First-principles data

* (2×1)-reconstructed Ge(100) surface with one Ge–OH and one Ge–H per dimer, all Ge–OH on the same side of the row, C atom (in C4H12NSi; bonded to 2 H, N and C; one of 2 alike) of the adsorbed product of the step O-H* + SiH2(NEt2)2 → O-SiH2(NEt2)* + HNEt2, 0.78 nm⁻² coverage: HSE06 ΔSCF on r2SCAN+rVV10 geometries (remark: its lab check passed, but had no case like this; the product may have lower forms) EB(C 1s) (adsorbate-free surface E_vac = 0, calibrated to one experimental line) 290.54 eV
* single Cu adatom on monolayer WS₂: transition-state theory on rev-vdW-DF2 with r2SCAN+rVV10's prefactor (remark: the same calculation in r2SCAN+rVV10 missed its lab check on barriers; only a scale, as the barrier is under 3 kT) hopping rate per path in the easiest direction at 400 °C 2.9e+11 s⁻¹
* restructured amorphous Si₃N₄ surface bearing NH₂ and NH following uptake of 5.2 HF per nm², 1.16 nm^2 surface supercell: RPBE//r2SCAN+rVV10 (remark: a rebuilt layer, which a real surface needn't reach; one patch of a glass that a learned potential made; the starting surface has a lower form) vacuum level offset between the modified and unmodified surfaces (modified minus unmodified), referenced to the bulk-like region of the slab 0.41 eV
* interstitial H in amorphous In2O3 (in cells of 150 atoms), -1 charge state, OH with O bonded to In×3 (2.23/2.24/2.25 Å), d(H···O) = 1.65 Å to the next O: r2SCAN (remark: a learned potential made the glass; this method's wavenumbers just missed their lab check) harmonic O-H stretching frequency 3013 cm^-1, O–H bond length 0.999 angstrom, H Bader charge 0.61 e
* a single Co adatom on Cu(111) with Ag in a quarter of its top layer: RPBE (remark: not checked against measurements; the added element's arrangement is assumed) hopping diffusion barrier E_hop along the lowest-barrier direction 0.433 eV
* cubic ruthenium monoaluminide (Pm-3m), randomly placed W atoms on Al sites, defect-to-lattice-site ratio 11.8:100, corresponding to 24% of the aluminum positions: PBEsol DOS at EF 0.33 states/(eV atom)
* cubic magnesium monoxide (Fm-3m), lithium dopant on a magnesium site, charge +1, spin 1, about Cs symmetry, nucleus: Mg with 6 O at 2.01 to 2.23 Å, 2.23 Å from the atom with the most spin, mean of 2 alike: r2SCAN on HSE06 geometries (remark: HSE06, which gave the structure, may spread the hole too far; the isotropic part lacks core polarization) isotropic HFCC of magnesium-25 1.81 MHz, anisotropic ²⁵Mg hyperfine coupling constant b (A∥ = a + 2b) -0.21 MHz
* diamond cubic elemental silicon, carbon-bismuth pair (C_Si–Bi_Si), net magnetization 0 μB (q = +1), 1 μB (q = 0): DD-r2SCAN (remark: such values missed their lab check) Eem for electron capture at q = +1 (vertical, if radiative) 0.27 eV, vertical excitation energy from the defect level to the CBM, initial charge state 0 0.79 eV, vertical luminescence energy for valence-band hole capture, initial defect charge 0 0.35 eV, vertical absorption energy for exciting a valence band electron to the defect at charge +1 0.88 eV
* free-standing (100) slab of antipolar orthorhombic (Pbca) Hf₀.₅Zr₀.₅O₂ with 6 cation layers, Miller indices referred to a 10.0 × 5.2 × 5.1 Å cell, alternating Hf and Zr planes, 1 O each replaced by 2 F per surface per 27 Å² cell: r2SCAN+rVV10 (remark: not checked against measurements; the bare film is only metastable) E(products) − E(reactants) per O replaced by 2 F when the clean slab reacts with HF and liberates H₂O -2.733 eV, ionization potential change ΔI compared with the bare slab (bulk valence band top to vacuum level, both faces averaged) 1.18 eV
* cubic niobium(III) nitride (Fm-3m), tensile loading in the [210] direction, uniaxial stress state: r2SCAN (remark: in r2SCAN the structure is unstable, or nearly so, even before it's strained) transverse strain perpendicular to the loading direction and to [001] at 1% tensile strain -0.6 %, transverse strain perpendicular to the loading direction and to [001] at 2.5% tensile strain -1.4 %, transverse strain perpendicular to the loading direction and to [001] at 3.8% tensile strain -2.0 %, transverse strain perpendicular to the loading direction and to [001] at 4.4% tensile strain -2.3 %, transverse strain perpendicular to the loading direction and to [001] at 5% tensile strain -2.7 %, transverse strain perpendicular to the loading direction and to [001] at 6.2% tensile strain -3.4 %
* amorphous In-Ga oxide (In:Ga = 1:2), O atom (bonded to 1 In and 2 Ga; 3.21 Å from the defect) at interstitial H (charge +1; as a hydroxyl; nearest metals Ga at 2.5 Å, In at 2.6 Å, Ga at 2.6 Å, In at 2.7 Å and In at 2.9 Å): LAK on r2SCAN geometries (remark: such values missed their lab check; a learned potential made the glass) ¹⁷O quadrupolar coupling constant C_Q 5.78 MHz
* monoclinic hafnium(IV) oxide, vacancy-barium pair (V_O–Ba_Hf), charge -1, spin 1/2, on the O site with 3 Hf at a mean 2.08 Å, about C1 symmetry, nucleus: O with 4 Hf at 2.17 to 2.27 Å, 2.19 Å from the atom with the most spin: HSE06 ¹⁷O isotropic hyperfine coupling constant -26.3 MHz, uniaxial hyperfine constant b of the oxygen-17 nucleus (A∥ = a + 2b) -6.13 MHz, ¹⁷O quadrupolar coupling constant CQ 0.47 MHz, EFG asymmetry (Vxx − Vyy)/Vzz 0.46, N↑ − N↓ in the atom's Voronoi cell 0.100 electrons, net s-electron spin within the atom's projector augmented-wave sphere 0.003 electrons
* Pbcn-Hf₀.₅Zr₀.₅O₂ containing 6.25 at.% Al (cation basis) and 3.12 at.% H (anion basis), stress-free, Hf₁₅Zr₁₅Al₂O₆₂H₂ SQS supercell, one configuration: HSE06 on r2SCAN+rVV10 geometries (remark: not checked against measurements) shift of the highest occupied level from its position in the polar Pca2_1 phase, using anion alignment -0.18 eV, conduction-band offset relative to the polar Pca21 phase (anion-aligned) 0.14 eV
* dehydrated amorphous SiO₂ with strained, exposed Si sites and 1.4 free OH/nm², N atom (bonded to H, C and Si, and to Si of the surface) of intact adsorbed SiH2(NHtBu)2, 0.69 nm⁻² coverage: r2SCAN ΔSCF on r2SCAN+rVV10 geometries (remark: not checked against measurements; one small patch, and a learned potential made the glass; the surface is metastable, as it has a lower form) core-level N 1s binding-energy shift (relative to N bonded to H, C and Si in gaseous SiH2(NHtBu)2) 2.40 eV, initial-state part of the N 1s shift (relative to N bonded to H, C and Si in gaseous SiH2(NHtBu)2) 3.42 eV, final-state (screening) part of the N 1s shift (relative to N bonded to H, C and Si in gaseous SiH2(NHtBu)2) -1.02 eV
* gaseous HfCl4(NCMe), name: (acetonitrile)tetrachlorohafnium: binary-encounter-Bethe (BEB) theory on G0W0 levels//ωB97X-D3(BJ) (remark: not checked against measurements) ionization rate constant Kiz for Maxwellian electrons at Te = 2 eV 4.9e-16 m³/s, ionization rate constant Kiz for Maxwellian electrons at Te = 3 eV 4.7e-15 m³/s, ionization rate constant Kiz for Maxwellian electrons at Te = 5 eV 3.3e-14 m³/s, ionization rate constant Kiz for Maxwellian electrons at Te = 10 eV 1.7e-13 m³/s
* interfacial Cu replacing Al in the CSL-matched NiAl(110)/AlN(000-1) interface with N-terminated wurtzite AlN, 1 solute per 0.93 nm², 8:11 surface unit cell match, twist angle 12.4°, AlN strain 3.7% and -2.7%: RPBE (remark: the same calculation in r2SCAN missed its lab check; an idealized interface, with no sites tried inside the AlN; the conductor would break within itself first) solute-induced change in the work of separation per solute atom in the Rice-Wang model, solute on the NiAl side after fracture (negative = embrittling) -0.22 eV